First-principles data

| Crystal | Symmetry | System | Method | Remark | Work function Φ [eV] |
|---|---|---|---|---|---|
| Ta$_{2}$Ru$_{3}$Al | P4/mmm, No. 123 | (110)-oriented surface, slab thickness = 8.8 Å | HSE06 | - | 4.69 |
| ScAlGe | - | (100) surface slab, roughly 8 angstroms thick, using the ordered phase's crystallographic axes | WC | - | 3.27 |
| ScWO$_{4}$ | Cmmm, No. 65 | (010)-oriented surface, slab thickness = 3.5 Å | HSE06 | doubtful | 3.28 |
| ZrIrAs | P$\bar{6}$2m, No. 189 | (10$\bar{1}$0)-oriented surface, slab thickness = 22.7 Å | HSE06 | - | 3.63 |
| PrCu₂Ge₂ | I4/mmm | (1 0 0) slab, d_slab = 4.1 Å | r²SCAN | - | 3.97 |
| Ir$_{4}$Rh$_{5}$ | I4/mmm, No. 139 | (110)-oriented surface, slab thickness = 11.4 Å | PBEsol | - | 5.53 |
| NiGe$_{4}$ | P4/nbm, No. 125 | (101)-oriented surface, slab thickness = 3.8 Å | r²SCAN | - | 4.81 |
| HfTi$_{2}$Al$_{2}$ | - | (100) surface slab, roughly 7 angstroms thick, using the ordered phase's crystallographic axes | LDA | - | 4.10 |
| TaCu$_{2}$Al | P4mm, No. 99 | (110)-oriented surface, slab thickness = 6.0 Å | HSE06 | - | 4.32 |
| Sc$_{5}$Co | C2/m, No. 12 | (100)-oriented surface, slab thickness = 10.1 Å | r²SCAN | - | 3.17 |
| SrMgAuAg | R3m | (11-20) surface, 9.4 Å film | PBEsol | - | 3.53 |
| NbIr$_{3}$ | P6$_{3}$/mmc, No. 194 | (10$\bar{1}$0)-oriented surface, slab thickness = 9.6 Å | r²SCAN | - | 4.57 |
| USiSe | I4/mmm, No. 139 | (100)-oriented surface, slab thickness = 3.9 Å | LDA | - | 4.86 |
| BaPt$_{2}$CuGa$_{4}$ | R$\bar{3}$m, No. 166 | (10$\bar{1}$0)-oriented surface, slab thickness = 3.7 Å | HSE06 | - | 3.97 |
| TaWS$_{3}$Te | - | two-dimensional structure | r²SCAN | doubtful | 5.74 |
| Sc$_{3}$Co$_{2}$Si$_{4}$ | C2/m, No. 12 | (010)-oriented surface, slab thickness = 3.9 Å | HSE06 | - | 3.21 |
| Sr$_{3}$Al$_{2}$Ge$_{4}$ | C2/m, No. 12 | (110)-oriented surface, slab thickness = 7.9 Å | optB88-vdW | - | 3.13 |
| La$_{4}$YIn$_{5}$ | P4/mmm, No. 123 | (101)-oriented surface, slab thickness = 11.2 Å | rev-vdW-DF2 | - | 3.41 |
| CaLaIrCu | Amm2, No. 38 | (010)-oriented surface, slab thickness = 10.1 Å | HSE06 | - | 3.23 |
| LaFeCN | P4/nmm | (100) surface, 9.0 Å film | WC | - | 3.08 |
| LaNiCuGa | R3m | (11-20) surface, 6.3 Å film | HSE06 | - | 3.37 |
| Ba$_{2}$Mg$_{6}$In | C2/m, No. 12 | (100)-oriented surface, slab thickness = 21.2 Å | HISS | - | 2.59 |
| Ba2CaBiO6 | R-3 | (11-20) surface, 12.3 Å film | r2SCAN+D3(BJ) | - | 6.20 |
| L12 PuPd$_{3}$ | - | (111)-oriented surface, slab thickness = 4.7 Å | r²SCAN | - | 4.02 |
| V$_{2}$FePt$_{6}$ | P$\bar{6}$2m, No. 189 | (10$\bar{1}$0)-oriented surface, slab thickness = 12.7 Å | PBEsol | not the ground state; doubtful: the cells may be in different spin or electronic states, so their differences needn't come from the stated change | 5.19 |
| ZrTaCSn | P$\bar{3}$m1, No. 164 | (11$\bar{2}$0)-oriented surface, slab thickness = 8.2 Å | r²SCAN | - | 3.76 |
| La5IrGa2 | Pbam | (010) surface, 12.1 Å film | HSE12s | - | 2.64 |
| LaHfNbN$_{3}$ | P2$_{1}$/m, No. 11 | (100)-oriented surface, slab thickness = 11.1 Å | PBEsol | - | 3.03 |
| Pd$_{6}$CuAl$_{2}$ | Fmmm, No. 69 | (100)-oriented surface, slab thickness = 8.0 Å | r2SCAN+D3(BJ)-ATM | - | 4.75 |
| Mo2CoNiSi2 | R3m | (11-20) surface, 7.7 Å film | r2SCAN+rVV10 | - | 4.75 |
| MgYRh | P$\bar{6}$2m, No. 189 | (10$\bar{1}$0)-oriented surface, slab thickness = 6.3 Å | PBEsol | - | 3.30 |
| Mg$_{4}$La$_{2}$PtAg | Amm2, No. 38 | (010)-oriented surface, slab thickness = 8.8 Å | r2SCAN+SOC | - | 3.24 |